Within hybrid DFT (HSE06), an O vacancy near the interface of orthorhombic Hf0.5Zr0.5O2(100) on amorphous Al2O3 (3.3 Å into the orthorhombic Hf0.5Zr0.5O2 from interface 1, at a site bonded to 1 Hf + 2 Zr) (remark: one site in one model; a metastable level; this method missed its lab check; includes rebonding) is found to have a vertical 0 → -1 transition level above the valence band maximum of orthorhombic Hf0.5Zr0.5O2 of 5.93 eV, a Franck-Condon shift in the final state of the 0 → -1 charge transition of 0.71 eV, a vertical -1 → 0 transition level above the valence band maximum of orthorhombic Hf0.5Zr0.5O2 of 3.94 eV, a Franck-Condon shift in the final state of the -1 → 0 charge transition of 1.28 eV and a mass-weighted structural difference between the equilibrium geometries in charge states 0 and -1 of 7.9 amu^½ Å.
Si substituting for Hf near the interface of orthorhombic-phase Hf0.5Zr0.5O2(100) on amorphous SiO2 (depth 4.5 Å in o-Hf0.5Zr0.5O2 (from interface 1), 7-fold O-coordinated site) was studied in hybrid DFT (HSE06) (remark: one site in one model; a metastable level; this method missed its lab check; includes rebonding), where its vertical -1 → 0 transition level above the valence band maximum of orthorhombic Hf0.5Zr0.5O2 equals 2.61 eV, its Franck-Condon shift in the final state of the -1 → 0 charge transition equals 2.57 eV and its mass-weighted structural difference between the equilibrium geometries in charge states 0 and -1 equals 5.5 amu^½ Å.